Computed values

r²SCAN gives the (101) surface of SrNiSi3 (I4mm) (no spin) a surface energy of 1.08 J/m2.
r²SCAN predicts that Pt₂LaSi₂(111) surface (No. 129) has a surface energy of 1.32 J/m2.